Relaxed structures from a DFT study of Ni(dmap) adsorbed on Al-terminated NiAl(100)

They can include metastable forms and reference structures, such as a clean host or a free molecule. Learned potentials proposed many of the starting structures, and made any amorphous part.

A slab (Al48C5H12NNi37O), relaxed in rev-vdW-DF2 with the first 48 atoms held:
104
Lattice="10.3862 0 0 -3.9947 9.5872 0 0 0 27.5" pbc="T T F"
Al 1.997 0.4 6
Al 5.992 1.198 6
Al -0.399 1.997 6
Al 3.595 2.796 6
Al 7.59 3.595 6
Al 1.198 4.394 6
Al 5.193 5.193 6
Al -1.198 5.992 6
Al 2.796 6.791 6
Al 6.791 7.59 6
Al 0.399 8.389 6
Al 4.394 9.188 6
Ni 0 0 7.44
Ni 3.995 0.799 7.44
Ni 7.989 1.598 7.44
Ni 1.598 2.397 7.44
Ni 5.593 3.196 7.44
Ni -0.799 3.995 7.44
Ni 3.196 4.794 7.44
Ni 7.19 5.593 7.44
Ni 0.799 6.392 7.44
Ni 4.794 7.19 7.44
Ni -1.598 7.989 7.44
Ni 2.397 8.788 7.44
Al 1.997 0.4 8.881
Al 5.992 1.198 8.881
Al -0.399 1.997 8.881
Al 3.595 2.796 8.881
Al 7.59 3.595 8.881
Al 1.198 4.394 8.881
Al 5.193 5.193 8.881
Al -1.198 5.992 8.881
Al 2.796 6.791 8.881
Al 6.791 7.59 8.881
Al 0.399 8.389 8.881
Al 4.394 9.188 8.881
Ni 0 0 10.321
Ni 3.995 0.799 10.321
Ni 7.989 1.598 10.321
Ni 1.598 2.397 10.321
Ni 5.593 3.196 10.321
Ni -0.799 3.995 10.321
Ni 3.196 4.794 10.321
Ni 7.19 5.593 10.321
Ni 0.799 6.392 10.321
Ni 4.794 7.19 10.321
Ni -1.598 7.989 10.321
Ni 2.397 8.788 10.321
Al 1.979 0.394 11.749
Al 0.416 8.368 11.736
Al 6.007 1.195 11.76
Al -0.414 2.008 11.791
Al 3.595 2.803 11.761
Al 7.591 3.597 11.766
Al 1.209 4.389 11.802
Al 5.169 5.2 11.772
Al -1.193 5.987 11.76
Al 2.816 6.77 11.793
Al 6.774 7.619 11.769
Al 4.398 9.193 11.796
Ni 3.993 0.742 13.134
Ni 1.616 2.365 13.209
Ni 5.616 3.206 13.185
Ni -0.833 4.009 13.245
Ni 7.169 5.624 13.162
Ni 0.8 6.395 13.207
Ni -1.562 7.982 13.174
Ni 2.394 8.777 13.217
Ni -0.009 0.068 13.267
Ni 7.957 1.642 13.32
Ni 4.803 7.182 13.347
Ni 3.192 4.741 13.373
Al 2.032 0.373 14.605
Al 5.933 1.181 14.607
Al 3.618 2.691 14.595
Al 5.22 5.167 14.641
Al -1.213 6.036 14.645
Al 2.763 6.793 14.649
Al 6.842 7.639 14.589
Al 0.4 8.383 14.61
Al 4.377 9.206 14.641
Al -0.377 2.011 14.711
Al 7.493 3.67 14.72
Al 1.195 4.381 14.713
Ni -0.867 4.023 15.875
O 6.237 4.407 16.047
H 7.17 5.916 17.117
C 6.607 4.98 17.317
H 4.691 5.973 17.503
H 7.145 2.973 17.841
N -1.433 4.058 17.809
H 9.188 1.962 18.029
H -1.325 6.179 17.973
C 7.487 3.992 18.085
C 5.339 5.304 18.093
H 0.212 5.323 18.215
H 0.283 2.917 18.299
H 4.774 4.385 18.313
C -0.866 5.288 18.418
C -0.801 2.886 18.468
H 5.582 5.812 19.038
H 7.344 4.147 19.174
H -1.04 5.285 19.512
H -1.009 2.903 19.556

A slab (Al48C5H12NNi37O), relaxed in rev-vdW-DF2 with the first 48 atoms held:
104
Lattice="10.3862 0 0 -3.9947 9.5872 0 0 0 27.5" pbc="T T F"
Al 1.997 0.4 6
Al 5.992 1.198 6
Al -0.399 1.997 6
Al 3.595 2.796 6
Al 7.59 3.595 6
Al 1.198 4.394 6
Al 5.193 5.193 6
Al -1.198 5.992 6
Al 2.796 6.791 6
Al 6.791 7.59 6
Al 0.399 8.389 6
Al 4.394 9.188 6
Ni 0 0 7.44
Ni 3.995 0.799 7.44
Ni 7.989 1.598 7.44
Ni 1.598 2.397 7.44
Ni 5.593 3.196 7.44
Ni -0.799 3.995 7.44
Ni 3.196 4.794 7.44
Ni 7.19 5.593 7.44
Ni 0.799 6.392 7.44
Ni 4.794 7.19 7.44
Ni -1.598 7.989 7.44
Ni 2.397 8.788 7.44
Al 1.997 0.4 8.881
Al 5.992 1.198 8.881
Al -0.399 1.997 8.881
Al 3.595 2.796 8.881
Al 7.59 3.595 8.881
Al 1.198 4.394 8.881
Al 5.193 5.193 8.881
Al -1.198 5.992 8.881
Al 2.796 6.791 8.881
Al 6.791 7.59 8.881
Al 0.399 8.389 8.881
Al 4.394 9.188 8.881
Ni 0 0 10.321
Ni 3.995 0.799 10.321
Ni 7.989 1.598 10.321
Ni 1.598 2.397 10.321
Ni 5.593 3.196 10.321
Ni -0.799 3.995 10.321
Ni 3.196 4.794 10.321
Ni 7.19 5.593 10.321
Ni 0.799 6.392 10.321
Ni 4.794 7.19 10.321
Ni -1.598 7.989 10.321
Ni 2.397 8.788 10.321
Al 6.017 1.191 11.737
Al 3.597 2.814 11.748
Al 1.99 0.397 11.762
Al -0.392 1.99 11.801
Al 7.598 3.593 11.762
Al 1.184 4.403 11.794
Al 5.16 5.199 11.768
Al -1.196 5.989 11.761
Al 2.793 6.785 11.798
Al 6.771 7.613 11.769
Al 0.409 8.372 11.763
Al 4.417 9.178 11.796
Ni 4.045 0.816 13.132
Ni 7.984 1.599 13.204
Ni 1.635 2.387 13.202
Ni 5.619 3.171 13.18
Ni -0.826 4.022 13.24
Ni 7.159 5.608 13.153
Ni -1.603 7.965 13.163
Ni 2.396 8.792 13.223
Ni 3.135 4.771 13.265
Ni 0.745 6.398 13.334
Ni 4.805 7.185 13.349
Ni 0.046 0.029 13.384
Al 2.105 0.418 14.605
Al 5.995 1.198 14.607
Al 3.632 2.769 14.598
Al 5.175 5.128 14.591
Al 2.777 6.796 14.641
Al 6.82 7.578 14.64
Al 0.381 8.445 14.623
Al 4.373 9.222 14.645
Al -0.393 2.021 14.706
Al 7.544 3.588 14.669
Al 1.204 4.355 14.72
Al -1.31 6.04 14.7
Ni -0.84 4.062 15.89
O -2.508 6.845 16.009
C -2.353 6.954 17.43
H -3.584 8.729 17.528
H -1.417 7.514 17.621
H 7.208 4.996 17.747
H 0.346 6.291 17.688
N -1.095 4.724 17.79
H 5.913 7.209 17.828
C 6.863 7.739 18.007
C -2.294 5.567 18.073
H 8.204 2.95 18.201
H 0.981 4.707 18.171
C 0.133 5.394 18.283
H -0.409 2.8 18.352
C -1.269 3.455 18.543
H 6.987 7.888 19.089
H -2.352 5.707 19.172
H 0.016 5.672 19.35
H -1.342 3.663 19.629

A slab (Al48C5H12NNi37O), relaxed in rev-vdW-DF2 with the first 48 atoms held:
104
Lattice="10.3862 0 0 -3.9947 9.5872 0 0 0 27.5" pbc="T T F"
Al 1.997 0.4 6
Al 5.992 1.198 6
Al -0.399 1.997 6
Al 3.595 2.796 6
Al 7.59 3.595 6
Al 1.198 4.394 6
Al 5.193 5.193 6
Al -1.198 5.992 6
Al 2.796 6.791 6
Al 6.791 7.59 6
Al 0.399 8.389 6
Al 4.394 9.188 6
Ni 0 0 7.44
Ni 3.995 0.799 7.44
Ni 7.989 1.598 7.44
Ni 1.598 2.397 7.44
Ni 5.593 3.196 7.44
Ni -0.799 3.995 7.44
Ni 3.196 4.794 7.44
Ni 7.19 5.593 7.44
Ni 0.799 6.392 7.44
Ni 4.794 7.19 7.44
Ni -1.598 7.989 7.44
Ni 2.397 8.788 7.44
Al 1.997 0.4 8.881
Al 5.992 1.198 8.881
Al -0.399 1.997 8.881
Al 3.595 2.796 8.881
Al 7.59 3.595 8.881
Al 1.198 4.394 8.881
Al 5.193 5.193 8.881
Al -1.198 5.992 8.881
Al 2.796 6.791 8.881
Al 6.791 7.59 8.881
Al 0.399 8.389 8.881
Al 4.394 9.188 8.881
Ni 0 0 10.321
Ni 3.995 0.799 10.321
Ni 7.989 1.598 10.321
Ni 1.598 2.397 10.321
Ni 5.593 3.196 10.321
Ni -0.799 3.995 10.321
Ni 3.196 4.794 10.321
Ni 7.19 5.593 10.321
Ni 0.799 6.392 10.321
Ni 4.794 7.19 10.321
Ni -1.598 7.989 10.321
Ni 2.397 8.788 10.321
Al -0.395 1.998 11.74
Al 2.019 0.389 11.784
Al 5.977 1.181 11.776
Al 3.599 2.766 11.791
Al 7.589 3.605 11.753
Al 1.191 4.409 11.769
Al 5.189 5.192 11.772
Al -1.21 6.005 11.779
Al 2.793 6.801 11.766
Al 6.828 7.588 11.774
Al 0.394 8.408 11.795
Al 4.372 9.179 11.762
Ni 10.371 0.006 13.184
Ni 8.01 1.606 13.162
Ni 1.571 2.397 13.186
Ni 5.604 3.191 13.194
Ni -0.8 3.979 13.206
Ni 3.195 4.757 13.189
Ni 4.856 7.205 13.197
Ni 7.138 5.566 13.255
Ni 0.778 6.436 13.259
Ni 2.348 8.777 13.329
Ni 4.003 0.803 13.383
Ni -1.546 8.015 13.359
Al 2.87 6.779 14.539
Al 1.935 0.45 14.625
Al 6.054 1.251 14.61
Al -0.415 1.988 14.606
Al 7.596 3.571 14.615
Al 1.16 4.383 14.633
Al -1.236 5.94 14.588
Al 6.795 7.603 14.629
Al 4.401 9.208 14.596
Al 3.582 2.811 14.73
Al 5.187 5.171 14.706
Al 0.399 8.38 14.795
Ni 3.095 4.895 15.88
O 0.503 8.139 16.538
H 2.543 7.76 16.695
C 1.613 7.79 17.327
H 0.582 5.894 17.407
N 2.601 5.441 17.768
H 6.001 0.245 17.913
C 1.432 6.37 17.915
H 4.115 6.926 17.94
H 1.34 3.749 17.981
H 3.065 3.447 18.325
C 2.244 4.166 18.444
H 4.619 5.275 18.372
C 3.8 6.002 18.44
C 1.822 8.86 18.395
H 1.194 6.439 18.996
H 0.913 8.947 19.01
H 2.674 8.627 19.051
H 2.061 4.345 19.521
H 3.579 6.211 19.505

A slab (Al48C5H12NNi37O), relaxed in rev-vdW-DF2 with the first 48 atoms held:
104
Lattice="10.3862 0 0 -3.9947 9.5872 0 0 0 27.5" pbc="T T F"
Al 1.997 0.4 6
Al 5.992 1.198 6
Al -0.399 1.997 6
Al 3.595 2.796 6
Al 7.59 3.595 6
Al 1.198 4.394 6
Al 5.193 5.193 6
Al -1.198 5.992 6
Al 2.796 6.791 6
Al 6.791 7.59 6
Al 0.399 8.389 6
Al 4.394 9.188 6
Ni 0 0 7.44
Ni 3.995 0.799 7.44
Ni 7.989 1.598 7.44
Ni 1.598 2.397 7.44
Ni 5.593 3.196 7.44
Ni -0.799 3.995 7.44
Ni 3.196 4.794 7.44
Ni 7.19 5.593 7.44
Ni 0.799 6.392 7.44
Ni 4.794 7.19 7.44
Ni -1.598 7.989 7.44
Ni 2.397 8.788 7.44
Al 1.997 0.4 8.881
Al 5.992 1.198 8.881
Al -0.399 1.997 8.881
Al 3.595 2.796 8.881
Al 7.59 3.595 8.881
Al 1.198 4.394 8.881
Al 5.193 5.193 8.881
Al -1.198 5.992 8.881
Al 2.796 6.791 8.881
Al 6.791 7.59 8.881
Al 0.399 8.389 8.881
Al 4.394 9.188 8.881
Ni 0 0 10.321
Ni 3.995 0.799 10.321
Ni 7.989 1.598 10.321
Ni 1.598 2.397 10.321
Ni 5.593 3.196 10.321
Ni -0.799 3.995 10.321
Ni 3.196 4.794 10.321
Ni 7.19 5.593 10.321
Ni 0.799 6.392 10.321
Ni 4.794 7.19 10.321
Ni -1.598 7.989 10.321
Ni 2.397 8.788 10.321
Al 5.212 5.199 11.748
Al 2.78 6.811 11.736
Al 2.021 0.393 11.771
Al 5.982 1.204 11.802
Al -0.401 1.996 11.766
Al 3.595 2.79 11.761
Al 7.605 3.585 11.792
Al 1.183 4.397 11.76
Al -1.202 5.987 11.796
Al 6.808 7.561 11.768
Al 0.38 8.41 11.793
Al 4.388 9.193 11.76
Ni 3.199 4.851 13.134
Ni 8.023 1.584 13.245
Ni 1.574 2.386 13.186
Ni 5.574 3.227 13.209
Ni 0.802 6.403 13.217
Ni 4.759 7.197 13.174
Ni 2.395 8.784 13.207
Ni -3.974 9.555 13.161
Ni -0.766 3.95 13.321
Ni 7.2 5.525 13.267
Ni -1.606 7.998 13.346
Ni 3.997 0.851 13.372
Al 1.969 0.425 14.64
Al 3.573 2.9 14.594
Al 1.258 4.411 14.606
Al 5.159 5.219 14.606
Al -1.18 5.974 14.641
Al 2.796 6.796 14.609
Al 6.74 7.54 14.588
Al 0.433 8.387 14.649
Al 4.408 9.143 14.643
Al 5.994 1.21 14.712
Al -0.304 1.921 14.72
Al 7.568 3.58 14.712
Ni 8.055 1.568 15.874
O 0.953 1.183 16.049
H 6.407 9.256 17.109
C 0.579 0.604 17.314
H -1.501 9.196 17.501
N 8.618 1.522 17.81
H 0.038 2.609 17.845
H 8.38 3.618 18.036
H 4.519 8.988 17.968
C 1.845 0.274 18.093
C -0.302 1.589 18.085
H 6.974 0.254 18.209
H 2.41 1.191 18.322
H 6.901 2.659 18.306
C 8.052 0.29 18.414
C 7.985 2.692 18.473
H -2.397 9.346 19.033
H -0.159 1.432 19.174
H 8.224 0.291 19.509
H 8.194 2.672 19.561

A slab (Al48C5H12NNi37O), relaxed in rev-vdW-DF2 with the first 48 atoms held:
104
Lattice="10.3862 0 0 -3.9947 9.5872 0 0 0 27.5" pbc="T T F"
Al 1.997 0.4 6
Al 5.992 1.198 6
Al -0.399 1.997 6
Al 3.595 2.796 6
Al 7.59 3.595 6
Al 1.198 4.394 6
Al 5.193 5.193 6
Al -1.198 5.992 6
Al 2.796 6.791 6
Al 6.791 7.59 6
Al 0.399 8.389 6
Al 4.394 9.188 6
Ni 0 0 7.44
Ni 3.995 0.799 7.44
Ni 7.989 1.598 7.44
Ni 1.598 2.397 7.44
Ni 5.593 3.196 7.44
Ni -0.799 3.995 7.44
Ni 3.196 4.794 7.44
Ni 7.19 5.593 7.44
Ni 0.799 6.392 7.44
Ni 4.794 7.19 7.44
Ni -1.598 7.989 7.44
Ni 2.397 8.788 7.44
Al 1.997 0.4 8.881
Al 5.992 1.198 8.881
Al -0.399 1.997 8.881
Al 3.595 2.796 8.881
Al 7.59 3.595 8.881
Al 1.198 4.394 8.881
Al 5.193 5.193 8.881
Al -1.198 5.992 8.881
Al 2.796 6.791 8.881
Al 6.791 7.59 8.881
Al 0.399 8.389 8.881
Al 4.394 9.188 8.881
Ni 0 0 10.321
Ni 3.995 0.799 10.321
Ni 7.989 1.598 10.321
Ni 1.598 2.397 10.321
Ni 5.593 3.196 10.321
Ni -0.799 3.995 10.321
Ni 3.196 4.794 10.321
Ni 7.19 5.593 10.321
Ni 0.799 6.392 10.321
Ni 4.794 7.19 10.321
Ni -1.598 7.989 10.321
Ni 2.397 8.788 10.321
Al 0.402 8.383 11.747
Al 1.976 0.409 11.761
Al 5.994 1.2 11.757
Al -0.426 1.998 11.781
Al 3.581 2.808 11.769
Al 7.584 3.575 11.79
Al 1.174 4.426 11.778
Al 5.204 5.163 11.778
Al -1.173 6 11.785
Al 2.809 6.792 11.768
Al 6.822 7.592 11.761
Al 4.402 9.175 11.77
Ni 3.978 0.789 13.157
Ni 1.558 2.458 13.199
Ni 5.57 3.133 13.24
Ni 3.18 4.808 13.234
Ni 7.233 5.596 13.191
Ni 4.88 7.114 13.196
Ni 2.379 8.823 13.184
Ni 6.381 9.566 13.232
Ni 7.944 1.538 13.314
Ni -0.86 3.983 13.273
Ni 0.841 6.477 13.326
Ni -1.545 8.039 13.286
Al 1.963 0.467 14.589
Al -0.412 1.978 14.624
Al 3.536 2.78 14.648
Al 1.17 4.428 14.616
Al -1.194 6.007 14.63
Al 2.885 6.818 14.601
Al 6.837 7.577 14.618
Al 0.423 8.447 14.647
Al 4.408 9.101 14.612
Al 5.923 1.111 14.726
Al 7.569 3.599 14.697
Al 5.226 5.181 14.679
Ni 5.554 3.138 15.869
O 1.19 9.447 16.058
H 3.67 0.797 17.116
C 4.607 0.238 17.324
H -0.377 7.909 17.519
H 6.611 0.792 17.846
N 5.513 2.591 17.808
H 3.393 2.684 17.976
H 7.608 2.842 18.024
C 5.59 1.127 18.089
C 0.288 8.562 18.107
H 4.239 4.23 18.206
H 6.643 4.318 18.287
H 1.207 8 18.336
C 4.281 3.154 18.416
C 6.683 3.235 18.462
H -0.226 8.81 19.048
H 5.437 0.986 19.178
H 4.288 2.986 19.512
H 6.669 3.034 19.552
